DFT results

Within r2SCAN+rVV10, the Pt (111)/NbO2 (101) interface (remark: this method failed a lab check: work of separation) is found to have a work of separation of 2.11 J m⁻². the MgBe2N2 (0001)/Sb2Te2Se (0001) interface was studied in r2SCAN+rVV10, where its work of separation equals 0.352 J m⁻², its closest atomic contact across the interface equals 3.01 Å and its interfacial dipole energy equals -0.265 eV. Within r2SCAN+rVV10, the K2S3 (110)/hexagonal MoTe2 (0001) interface is found to have a work of separation of 0.266 J m⁻², a closest atomic contact across the interface of 3.32 Å and an interfacial dipole energy of -0.532 eV. the Sr2Nb2O7 (010)/CuInSe2 (110) interface was studied in r2SCAN+rVV10, where its work of separation equals 0.702 J m⁻², its closest atomic contact across the interface equals 2.12 Å and its interfacial dipole energy equals -1.37 eV.